Calculated properties

Task: estimate the DFT-r2SCAN result for Zr3MoN6 (110) (space group Cmc2_1).
Answer: surface formation energy 1.0 J m⁻²

Task: estimate the DFT-r2SCAN result for the (111) surface of SrCoO2 (space group Cmcm).
Answer: surface formation energy 0.9 J m⁻²

Task: estimate the DFT-r2SCAN result for MgCd2Se2S (110) (space group Cc).
Answer: surface formation energy 0.4 J m⁻²

Task: estimate the DFT-r2SCAN result for HoNiSi2 (100) (space group Cmcm) (no spin).
Answer: surface formation energy 1.7 J m⁻²

Task: estimate the DFT-r2SCAN result for the (10-17) surface of U2GaAl3 (space group R-3m).
Answer: surface formation energy 1.4 J m⁻²

Q: What does DFT-r2SCAN give for Ag4TeS5 (001) (space group I4/m)?
A: The surface formation energy is 0.3 J m⁻².

Q: What does DFT-r2SCAN give for Hf2Ni7 (111) (space group C2/m) (no spin)?
A: The surface formation energy is 2.6 J m⁻².

Task: estimate the DFT-r2SCAN result for C14 zirconium dialuminide (11-22) (space group P6_3/mmc).
Answer: surface formation energy 1.8 J m⁻²

Q: What does DFT-r2SCAN give for Sc6VO12 (21-31) (space group R-3)?
A: The surface formation energy is 0.8 J m⁻².

Task: estimate the r2SCAN+rVV10 result for the (302) surface of BaLa2O4 (space group Pnma).
Answer: surface formation energy 1.0 J m⁻²

Task: estimate the r2SCAN+rVV10 result for Ga3AlP4 (310) (space group P-43m).
Answer: surface formation energy 1.3 J m⁻²

Task: estimate the r2SCAN+rVV10 result for BaSrZrSnO6 (103) (space group P4/nmm).
Answer: surface formation energy 1.6 J m⁻²